Computed values

## ScIn<sub>2</sub>S<sub>4</sub> (Imma)
r²SCAN results
shear modulus: 17 GPa
Young's modulus: 47 GPa

## W<sub>3</sub>TcSi<sub>8</sub> (P4/mmm)
r²SCAN results
shear modulus: 187.6 GPa
Young's modulus: 443 GPa

## Ti2VO6 (P21)
r²SCAN+U results
shear modulus: 107 GPa
Young's modulus: 272 GPa

## La5Th8PuAm (P3m1)
r²SCAN results
shear modulus: 27.2 GPa
Young's modulus: 65 GPa

## VCrH4 (P4/mmm), no spin
r²SCAN results
shear modulus: 109 GPa
Young's modulus: 276 GPa

## In<sub>4</sub>AlP<sub>5</sub> (I-4)
r²SCAN results
shear modulus: 37 GPa
Young's modulus: 96 GPa

## Fe<sub>2</sub>V<sub>2</sub>O<sub>7</sub> (C2/c)
r²SCAN+U results
shear modulus: 29 GPa
Young's modulus: 75 GPa

## PaIr<sub>3</sub>B<sub>2</sub> (P6/mmm)
r²SCAN results
shear modulus: 164 GPa
Young's modulus: 412 GPa

## Os<sub>2</sub>TiGe (Fm-3m)
r²SCAN results
shear modulus: 133 GPa
Young's modulus: 344 GPa

## Na<sub>2</sub>Hg<sub>3</sub>Ge<sub>2</sub> (R-3m)
r²SCAN results
shear modulus: 5 GPa
Young's modulus: 14 GPa

## TaWRe (I4mm)
r²SCAN results
shear modulus: 144 GPa
Young's modulus: 374 GPa

## BiMnO3 (P21/c)
r²SCAN+U results
shear modulus: 61 GPa
Young's modulus: 147 GPa